Computed values

WC gives TiCu [P-6m2] ((0001) biaxial strain, ε = -2.4%) an electronic DOS in a window of about ±0.2 eV centered on the Fermi energy of 0.940 states/eV per atom and a Fermi-surface average of vF of 3.266 10⁵ m/s.
LDA gives Zn2GaSi [Fm-3m] (remark: doubtful: the k-mesh, or the interpolation on it, may be too coarse) an electronic DOS in a window of about ±0.2 eV centered on the Fermi energy of 0.415 states/eV per atom and a Fermi-surface average of vF of 10.63 10⁵ m/s.